According to r²SCAN+rVV10, a single Ru adatom on Pt-substituted Cu(100) (Pt in 1/4 of the top layer) (remark: the adatom is metastable, as it's lower once it enters or rearranges the surface; the added element's arrangement is assumed) has a minimum adatom–Cu distance in the ground-state adsorption geometry of 2.45 angstrom, a had at the global-minimum site (zero at the clean surface's outermost atom) of 1.66 angstrom, a Bader charge at the lowest-energy site of 0.15 e and an absolute Hirshfeld spin moment of the adatom at its most stable site of 2.48 μ_B.